Compound; Space group; Theory; Result
Sc4OsGa3; P4/mmm; r²SCAN; "ωp 3.34 eV; RMS Fermi velocity 4.92 ×10⁵ m/s; resistivity–mean free path product (ρλ) 25.3 ×10⁻¹⁶ Ω m²; smallest intraband plasma frequency 3.18 eV; largest intraband plasma frequency 3.42 eV; ρ × λ (best axis) 23.8 ×10⁻¹⁶ Ω m²"
orthorhombic Zr6MoRu5; Cmmm; r²SCAN; ΔHf -0.60 eV/atom